Calculated properties

| Compound | Symmetry | Case | Theory | Computed smallest direct gap [eV] |
|---|---|---|---|---|
| C18Br2F10N2S2 | #14 | under 8 GPa | HSE06+D3 | 2.483 |
| Ga5AlSb3As3 | P3m1 | - | N12-SX | 0.309 |
| Cu4SiGeS6 | #1 | - | evGW0@r2SCAN | 1.270 |
| MoS3 | #62 | - | vdW-DF3-opt1 | 0.922 |